Simulation summary

β-ZrF4(-111) surface, reaction Zr* + TMEDA(g) → Zr(TMEDA)* (TMEDA = tetramethylethylenediamine) at a top Zr atom (originally bonded to 6 F), in-plane supercell area: 1.80 nm2 | HSE06-D3(BJ)//r²SCAN+rVV10 (remark: not checked against measurements) | reaction energy of ligand uptake: -1.59 eV
clean MgO(100) slab, reaction Mg* + CH3COOH(g) → Mg(CH3COO)* + H* (on O) at a top Mg atom (originally bonded to 5 O), in-plane supercell area: 1.41 nm2 | rev-vdW-DF2//r²SCAN+rVV10 (remark: not checked against measurements) | reaction energy of ligand uptake: -1.35 eV